| Compound | Space group | System | Functional | Remark | Result |
|---|---|---|---|---|---|
| zirconium nitride (ZrN) | #225 | osmium diffusion by exchange with a vacancy, replacing zirconium, with a zirconium-site vacancy as its partner | RPBE on r2SCAN geometries | not checked against measurements; a structure wasn't relaxed in its final electronic state; activation energies built on it missed their lab check | activation energy for migration in three dimensions 2.56 eV; highest saddle-point energy for solute jumps, relative to the most stable solute–vacancy pair 2.57 eV |
| diffusion of the pair of substitutional Cl and a vacancy on Al sites along the coincidence interface of Al3Sc(111) with Ta-terminated WC-type TaN(0001) | - | matched at 1:4 surface cells, rotated by 0°, TaN strained by -1.6% and -1.6% | RPBE | the same calculation in r2SCAN missed its lab check; an idealized interface | energy barrier to migration along [10-1] 1.42 eV; energy barrier to migration along [-12-1] 1.42 eV; lowest activation energy for migration along the boundary minus that in the bulk 0.00 eV; migration barrier in the easiest direction minus the bulk's, plus the segregation energy 0.14 eV |
| hafnium (Hf) | #194 | Agᵢ diffusion | r²SCAN | not checked against measurements; too small to resolve in some methods; activation energies built on it missed their lab check | activation energy for migration in three dimensions 0.14 eV |
| diffusion of the pair of substitutional Sb and a vacancy on Si sites in bulk C11b MoSi2 | - | - | RPBE | not checked against measurements | activation energy for migration 0.89 eV |
| zirconium diboride (ZrB₂) | #191 | vanadium diffusion by exchange with a vacancy, replacing zirconium, with a zirconium-site vacancy as its partner | RPBE on r2SCAN geometries | not checked against measurements; activation energies built on it missed their lab check | activation energy for migration within the (001) plane 5.46 eV; upper bound on the 3D migration barrier 7.87 eV; highest saddle-point energy for solute jumps, relative to the most stable solute–vacancy pair 4.93 eV |
| RuAl | Pm-3m | Ti migration by the vacancy mechanism, starting from Ti on Ru's site and a vacancy of Ru, whose lowest pair has Ti moved to Al's site | optB86b-vdW on r2SCAN geometries | not checked against measurements; an upper bound; activation energies built on it missed their lab check | activation energy for migration in three dimensions 2.42 eV; highest saddle-point energy for solute jumps, relative to the most stable solute–vacancy pair 1.75 eV |
| palladium silicide (Pd₂Si) | #189 | silver diffusion by exchange with a vacancy, replacing palladium, with a palladium-site vacancy as its partner | PBEsol on r2SCAN geometries | not checked against measurements; activation energies built on it missed their lab check | activation energy for migration in three dimensions 1.49 eV; highest saddle-point energy for solute jumps, relative to the most stable solute–vacancy pair 0.62 eV |
| cubic boron arsenide | - | Taᵢ diffusion, path: the lowest for long-range travel, charge 0 | r²SCAN | not checked against measurements | migration energy barrier 3.16 eV |
| diffusion of the interstitial B along the coincidence interface of Al-terminated θ-CuAl2(001) with O-terminated α-quartz SiO2(0001) | - | matched at 3:5 surface cells, rotated by 15°, SiO2 strained by 3.5% and -0.4% | PBEsol | the same calculation in r2SCAN missed its lab check; an idealized interface; some host atoms leave their sites in the lowest form | energy barrier to migration along [010] 1.12 eV; energy barrier to migration along [-100] 1.12 eV; lowest activation energy for migration along the boundary minus that in the bulk 0.85 eV; migration barrier in the easiest direction minus the bulk's, plus the segregation energy 0.11 eV |
| diffusion of the Al self-interstitial along the (112)[1-10] symmetric tilt grain boundary in θ-CuAl2 | - | - | RPBE | not checked against measurements; the defect's lowest form includes an antisite, and might come apart | energy barrier to migration along [1-10] 0.95 eV |
| Al | Fm-3m | Ag migration by the vacancy mechanism, on Al's site, paired with a vacancy of Al | optB86b-vdW on r2SCAN geometries | not checked against measurements | activation energy for migration in three dimensions 0.53 eV; highest saddle-point energy for solute jumps, relative to the most stable solute–vacancy pair 0.45 eV; Eb(solute–vacancy), with Eb > 0 for attraction 0.01 eV |
| rhodium aluminide (RhAl) | #221 | tin diffusion by exchange with a vacancy, starting from Sn_Rh + V_Rh, lowest-energy pair with Sn moved to the Al site | RPBE on r2SCAN geometries | not checked against measurements; an upper bound; activation energies built on it missed their lab check | activation energy for migration in three dimensions 3.17 eV; highest saddle-point energy for solute jumps, relative to the most stable solute–vacancy pair 0.95 eV |
| θ-tantalum nitride | #187 | Heᵢ diffusion, path: the lowest for long-range travel along one line | RPBE | not checked against measurements | migration energy barrier 1.17 eV; activation volume for migration (positive when the barrier increases with pressure) 0.3 Å^3; slope of migration energy vs. tensile biaxial strain in the (001) plane -59 meV/%; change in migration barrier per unit tensile strain, uniaxial stress along [100] -21 meV/% |
| diffusion of the interstitial B along the Σ5 (310)[001] symmetric tilt grain boundary in fluorite NiSi2 | - | - | r²SCAN | not checked against measurements; a path might leave an antisite behind | energy barrier to migration along [1-30] 2.11 eV |
| tantalum carbide (TaC) | #225 | lanthanum diffusion by exchange with a vacancy, replacing tantalum, with a tantalum-site vacancy as its partner | RPBE on r2SCAN geometries | not checked against measurements; activation energies built on it missed their lab check | activation energy for migration in three dimensions 4.72 eV; highest saddle-point energy for solute jumps, relative to the most stable solute–vacancy pair 2.94 eV |
| HfB2 | P6/mmm | Co migration by the interstitial mechanism | r²SCAN | not checked against measurements | activation energy for migration within the (001) plane 1.79 eV; activation energy for migration in three dimensions 2.22 eV; relative energy of the true interstitial configuration, referenced to the most stable configuration with the atom on a host site 1.39 eV; Em for the direct interstitial mechanism, solute never residing on a host site 0.40 eV |